Q: What does r²SCAN give for Sr₂GeS₈O₂₈ (space group P2₁/c, no. 14)?
A: The nearest-neighbour S–O distance is 1.42 Å, the nearest-neighbour Ge–O distance is 1.86 Å and the nearest-neighbour Sr–O distance is 2.53 Å.

Task: estimate the r²SCAN result for Ce₄Pd₁₂Sn₂₅ (space group Im-3, no. 204).
Answer: net spin moment 0.00 μB per atom

Q: What does r²SCAN give for WNi₈Pt₃ (space group Pm, no. 6)?
A: The DOS(E_F) (with SOC) is 0.91 per eV per atom and the cohesive energy including spin-orbit coupling is 5.00 eV atom⁻¹.

Task: estimate the r2SCAN+U+rVV10 result for CoCl₂·6H₂O (space group C2/m, no. 12).
Answer: net spin moment 0.00 μB per atom

Task: estimate the r2SCAN+rVV10 result for Rb₂SnI₂Br₂ (space group I4/mmm, no. 139).
Answer: ab-plane effective electron mass 0.18 m_e and electron effective mass m_e* along the c direction 4.0 m_e

Q: What does r²SCAN give for CaAg₂Al (space group R-3m, no. 166)?
A: The density of states at the Fermi energy is 0.39 per eV per atom.

Task: estimate the r2SCAN+U result for monoclinic FeNbO4 (space group P2/c).
Answer: net spin moment 0.00 μB per atom

Q: What does r²SCAN give for V2RhPd8 (space group C2/m)?
A: The ΔE_f is -0.17 eV atom⁻¹.

Q: What does r²SCAN give for BaAg₆Se₄ (space group I4/mmm, no. 139)?
A: The K/μ is 3.92, the speed of longitudinal sound waves is 3.28 km s⁻¹, the transverse elastic wave velocity v_t is 1.43 km s⁻¹, the mean sound speed is 1.61 km s⁻¹, the Debye temperature is 168 K and the κ_min is 0.42 W m⁻¹ K⁻¹.

Q: What does r²SCAN give for HfNbNi₁₄ (space group P4/mmm, no. 123)?
A: The total m_s (with SOC) is 5.51 μB per formula unit.

Q: What does r²SCAN give for Zn₂PdF₈ (space group C2/m, no. 12)?
A: The nearest-neighbour Pd–F distance is 1.92 Å and the nearest-neighbour Zn–F distance is 1.95 Å.

Q: What does r²SCAN give for Ba₄MnPa₃O₁₂ (space group Im-3m, no. 229)?
A: The reflectance at 450 nm is 14 %, the reflectance at 550 nm is 14 %, the reflectance at 633 nm is 13 % and the reflectance at 650 nm is 13 %.

Task: estimate the r2SCAN+SOC result for Pa₂O₅H₂ (space group Cmmm, no. 65).
Answer: valence-band spin splitting 0.00 meV, α (VB spin splitting) 0.00 eV Å, conduction band spin-splitting energy 0.00 meV and conduction-band spin-splitting constant α 0.00 eV Å

Q: What does r2SCAN+rVV10 give for CsLiBa₂I₆ (space group R3, no. 146)?
A: The nearest-neighbour Li–I distance is 3.03 Å, the nearest-neighbour Ba–I distance is 3.38 Å and the nearest-neighbour Cs–I distance is 3.67 Å.

Task: estimate the r2SCAN+rVV10 result for Y₃Te₂S (space group I4/mmm, no. 139).
Answer: interband imaginary permittivity ε″ at 0.5 eV 33, interband imaginary permittivity ε″ at 0.75 eV 25, interband imaginary permittivity ε″ at 1 eV 15, interband imaginary permittivity ε″ at 1.25 eV 15, interband imaginary permittivity ε″ at 1.5 eV 13 and interband imaginary permittivity ε″ at 2 eV 6.1

Q: What does r2SCAN shifted to the HSE06 gap give for CrVO4-type TlPO₄?
A: The refractive index along the a axis at 589 nm is 1.84, the refractive index along the b axis at 589 nm is 1.92 and the c-axis refractive index at 589 nm is 1.90.

Q: What does r²SCAN give for Y4Ir2Cu (space group R-3m)?
A: The reflectance at 450 nm is 41 %, the reflectance at 550 nm is 44 %, the reflectance at 633 nm is 53 % and the reflectance at 650 nm is 53 %.

Q: What does r²SCAN give for Y₃Pd₄As₄ (space group Immm, no. 71)?
A: The CIELAB lightness L* is 73, the colour parameter a* is -6, the yellowness (b*) is 3 and the C* value in CIELAB color space is 7.

Q: What does r2SCAN+SOC give for K₃TlLa₂O₆ (space group C2/m, no. 12)?
A: The r2SCAN-calculated gap including spin-orbit effects is 2.32 eV.

Task: estimate the r²SCAN result for Y₃RhC₄ (space group Immm, no. 71).
Answer: shear elastic modulus 85.1 GPa, elastic modulus (E) 216 GPa, ν 0.27, calculated density 6.22 g/cm³, inverse volume compressibility 155 GPa and elastic anisotropy index Aᵁ 0.38

Q: What does r2SCAN+rVV10 give for K₄Ba₂SnP₄ (space group Cc, no. 9)?
A: The electron occupation of the 5p subshell per tin atom is 2.5, the electron occupation of the 3p subshell per phosphorus atom is 4.6 and the centroid of the occupied P 3p PDOS (E_VBM = 0) is -0.94 eV.

Q: What does r²SCAN give for MoCo₂Rh (space group Amm2, no. 38)?
A: The nearest-neighbour Mo–Co distance is 2.53 Å and the nearest-neighbour Co–Rh distance is 2.57 Å.

Q: What does r2SCAN+rVV10 give for RbZn2InCl6 (space group C2/c)?
A: The nearest-neighbour Zn–Cl distance is 2.24 Å, the nearest-neighbour In–Cl distance is 2.89 Å and the nearest-neighbour Rb–Cl distance is 3.25 Å.

Task: estimate the HSE result for Ba₈AsP₃Br₄ (space group R-3m, no. 166).
Answer: calculated energy band gap 1.82 eV